Simulation summary

According to r2SCAN, a Si vacancy near the SiO₂/Si(001) interface (model 3) (2.0 Å into the Si from interface 2, at a site bonded to 4 Si) (remark: one site in one model; one charge is only metastable; a nearby site is lower; a lower state of another sort isn't counted; the same calculation in HSE06 missed its lab check) has a +2/+1 CTL with respect to the VBM of Si of -0.74 eV. At the HISS level, a Si vacancy containing 2 H atoms close to the interface between HfSiO₄ and the underlying Si(001) (3.1 Å into the Si from interface 1, the upper (001) face of Si against HfSiO4) (remark: one site in one model; one charge is only metastable; the same calculation in HSE06 missed its lab check) shows a +2/+1 CTL with respect to the VBM of Si of -0.02 eV and a -1/-2 CTL with respect to the VBM of Si of 1.82 eV. At the r2SCAN level, V_Si near the Si₂N₂O/Si(001) interface (9.0 Å into the Si from interface 2, at a site bonded to 4 Si) (remark: one site in one model; one charge is only metastable; a nearby site is lower; a lower state of another sort isn't counted; a broken-symmetry spin state; the same calculation in HSE06 missed its lab check) shows a +1/0 CTL with respect to the VBM of Si of -0.02 eV.